Calculated properties

Calculations on the (110) surface of Si2N2O in Cmc21 (9.4 Å film) with r2SCAN+rVV10 yield an EA of 2.70 eV.
Calculations on the (100) surface plane of orthorhombic GaAlAs2 in Pmn21 (6.0 Å film) with SCAN yield an EA of 4.88 eV.
Calculations on a 2D sheet of trigonal InGaSe2 in P3m1 (3 layers) with PBEsol+D3 (remark: doubtful) yield an EA of 4.45 eV.
With r2SCAN meta-GGA, we obtain for the (11-20) surface plane of trigonal MgCdSSe in P3m1 (4.2 Å film) an EA of 3.36 eV.
Calculations on a 2D sheet of rhombohedral HfZr2Se6 in R-3 (2 layers) with PBE+D3(BJ) yield an EA of 5.17 eV.
With DFT-LDA, we obtain for a 2D sheet of hexagonal BN in P-6m2 (2 layers) (remark: doubtful) an EA of 1.84 eV. In experiments on BN (cubic, F-43m), the electron affinity is -0.3 eV.
Calculations on a sheet of CuI in P3m1 (1 layer) with HSE06 hybrid DFT yield an EA of 2.29 eV. In the lab, CuI (F-43m) shows an electron affinity of 3 eV.
Calculations on the (10-10) surface plane of trigonal Ce2ZrO6 in P-3m1 (13.0 Å film) with GGA-PBEsol yield an EA of 3.60 eV.
Calculations on a 2D sheet of monoclinic SnPtS2Se2 in C2/m (1 layer) with r2SCAN+rVV10 yield an EA of 4.82 eV.
Calculations on the (11-20) surface plane of rhombohedral HgPbSTe in R3m (7.2 Å film) with GGA-PBEsol yield an EA of 3.92 eV.
With HSE06@PBE, we obtain for a sheet of Sb4Se5S in Pmn21 (1 layer) (remark: doubtful) an EA of 4.05 eV.
Calculations on the (010) surface of Ga3Sb2P in Imm2 (6.2 Å film) with r2SCAN meta-GGA yield an EA of 4.75 eV.
Calculations on the (100) surface plane of tetragonal Pb3STe2 in I4/mmm (8.9 Å film) with r2SCANh yield an EA of 3.77 eV.
Calculations on the (11-20) surface plane of rhombohedral ScAlO3 in R3c (7.6 Å film) with DFT-LDA yield an EA of 3.33 eV.
With PW91, we obtain for the (110) surface plane of orthorhombic Ga2PAs in Pmc21 (6.9 Å film) an EA of 3.85 eV.
Calculations on the (11-20) surface of RbLuSe2 in R-3m (8.3 Å film) with HSE06@PBE yield an EA of 2.03 eV.